Calculated properties

LDA+SOC gives rock-salt CdO a DOS near EF (about ±0.4 eV) of 0.310 states/eV per atom.
PBE gives Bi_{Si} (site 1 of 2) in trigonal C4NbSi2Ta (space group P3m1, trigonal) (1 in 8) a DOS near EF (about ±0.4 eV) of 0.356 states/eV per atom.
PBEsol predicts that Cl substituting for Se in wurtzite CdSe (space group P63mc) (1 in 18) has a lattice parameter a of 4.321 Å, a cell length c of 7.070 Å, a mean dopant-site bond length (CN = 4) of 2.805 Å and a relative change in mean atomic volume of 1.163 %.
PBEsol predicts that trigonal CNbTa (space group P3m1, trigonal) has a lattice parameter a of 3.102 Å and a cell length c of 4.934 Å.